Ca12SiGe3O4 in Pmm2 / HSEsol (remark: doubtful: it includes the strain energy of another functional's geometry) / energy of mixing from Ca3SiO and Ca3GeO in the Imma structure -0.137 meV/atom